{"formula": "chalcopyrite CdSnAs2", "xc": "r²SCANh", "formation energy [eV/atom]": -0.2, "observed": "formation enthalpy -60.7 kJ/mol"}